DFT results

Crystal & Symmetry & System & Theory & Result \\
\hline
orthorhombic Nb$_{2}$AsP & No. 44 & +1.5% shear deformation between [010] and [100] & PET-OMat-S (machine-learned potential) & strain energy 2.029 meV/atom; shearing stress (τ) 2.492 GPa \\
InTe & - & nanosheet & PBE0@PBE & ionization potential (IP) 6.11 eV \\
rock-salt NdSe & Fm-3m & - & r²SCAN & magnetization M 1.81 μB/atom \\
rhombohedral Zn$_{3}$InAlO$_{6}$ & No. 160 & - & LDA & hole conductivity effective mass (directional harmonic mean) 1.136 mₑ \\